First-principles data

Crystal	Method	Holes' ionisation threshold [eV]
ZB-AlGaN2 of thickness 7 µm with 1 × 10¹⁶ dopants per cm³	Golden-rule ionisation rates on PBE orbitals with energies corrected to HSE06	5.27
2H-GaN drift region with a thickness of 20 µm and a doping level of 4 × 10¹⁵ cm⁻³	Golden-rule ionisation rates on PBE orbitals with energies corrected to HSE06	4.49